Calculated properties

DFT-PBEsol gives a N_{O} center (next to 1 Ge and 2 Sn) in ordered Sn₀.₅Ge₀.₅O₂ (space group Cmmm, no. 65) (1 in 16) a unit-cell parameter a of 6.470 angstrom, a b lattice parameter of 6.584 angstrom, a c-axis length of 3.069 angstrom, a mean dopant-site bond length (CN = 3) of 2.010 angstrom and a volumetric strain based on volume per atom of 0.940 %.